{"compound": "CH2CH2OH adsorbed on the Ir(111) surface with 1.9 preadsorbed EtCp ligands per nm²", "system": "1.61 nm² cell", "method": "rev-vdW-DF2", "shortest bond from adsorbate C to surface Ir [Å]": 2.12, "shortest bond from adsorbate O to surface Ir [Å]": 2.30, "longest C-H bond length within the adsorbate [Å]": 1.11, "C-C bond length within the adsorbate [Å]": 1.51, "C-O bond length within the adsorbate [Å]": 1.46, "O-H bond length within the adsorbate [Å]": 0.99}